According to isotropic Eliashberg theory in r²SCAN, Mo5GeB2 (I4/mcm) has a superconducting temperature by isotropic Eliashberg theory of 8.4 K.